First-principles data

crystal & system & functional & remark & result \\
\hline
Cl at the Cu Σ11 (332) symmetric tilt GB with [1$\bar{1}$0] tilt axis (fcc) & solute coverage of one atom per 1.20 nm² & r2SCAN & not checked against measurements & surface binding energy of the solute relative to a substitutional site in bulk Cu, negative for binding, at the most stable site on either fracture surface -4.12 eV \\
manganese at the coincidence-lattice interface of copper (111) with the titanium-terminated (111) face of TiN & Γ = 1/0.66 atoms/nm², 4:3 interface supercell, twisted by 30°, TiN lattice strained -2.4% and -2.4% & r2SCAN & not checked against measurements; an idealized interface, with no sites tried inside the TiN; the conductor would break within itself first & ΔE$_{seg}$ (free surface) for a solute moving from a bulk Cu substitutional site onto the TiN fracture surface, negative if bound 0.35 eV \\
chlorine segregated at the Cu(111)∥C-terminated 3C-SiC($\bar{1}$$\bar{1}$$\bar{1}$) coincidence interface & Γ = 1/0.72 atoms/nm², 13:9 interface supercell, twisted by 13.9°, SiC lattice strained -1.4% and -1.4% & r2SCAN & not checked against measurements; an idealized interface, with no sites tried inside the SiC; includes a transfer of charge that parted faces wouldn't have & ΔE$_{seg}$ (free surface) for a solute moving from a bulk Cu substitutional site onto the SiC fracture surface, negative if bound -3.62 eV \\
Al at the coincidence interface of Cu(111) with N-terminated WC-type TaN(0001) & one solute atom per 0.66 nm², matched at 4:3 surface cells, rotated by 30°, TaN strained by -0.6% and -0.6% & r2SCAN & not checked against measurements; an idealized interface, with no sites tried inside the TaN; the fracture surfaces are metastable & free-surface segregation energy of a substitutional solute in copper, segregated to the Cu fracture surface (negative if bound) -0.18 eV \\
Ag at the coincidence interface of Cu(111) with β-Si3N4(0001) & one solute atom per 0.50 nm², matched at 9:1 surface cells, rotated by 0°, Si3N4 strained by -0.3% and -0.3% & r2SCAN & not checked against measurements; an idealized interface, with no sites tried inside the Si3N4; may not be fully relaxed; the conductor would break within itself first; the fracture surfaces are metastable; includes a transfer of charge that parted faces wouldn't have & ΔE$_{seg}$ (free surface) for a solute moving from a bulk Cu substitutional site onto the Si$_{3}$N$_{4}$ fracture surface, negative if bound -0.02 eV \\
Sn at the Cu(111)/Ta$_{2}$N(0001) coincidence interface (trigonal Ta$_{2}$N, Ta-terminated) & Γ = 1/0.72 atoms/nm², 13:9 interface supercell, twisted by 13.9°, Ta$_{2}$N lattice strained -1.2% and -1.2% & r2SCAN & not checked against measurements; an idealized interface, with no sites tried inside the Ta2N; the conductor would break within itself first & ΔE$_{seg}$ (free surface) for a solute moving from a bulk Cu substitutional site onto the Ta$_{2}$N fracture surface, negative if bound -1.61 eV \\